[scalar-relativistic MP2] isolated neutral Si–Sn atom pair, lowest-lying state found, central collision (b = 0), energy in the centre-of-mass frame (remark: not checked against measurements): r_min at 1 eV = 1.818 Å, r_min at 3 eV = 1.723 Å, r_min at 10 eV = 1.540 Å, r_min at 30 eV = 1.302 Å, r_min at 100 eV = 1.020 Å, r_min at 300 eV = 0.791 Å
[scalar-relativistic MP2] isolated neutral S–Rh atom pair, lowest-lying state found, central collision (b = 0), energy in the centre-of-mass frame (remark: not checked against measurements): r_min at 1000 eV = 0.547 Å, r_min at 3000 eV = 0.3748 Å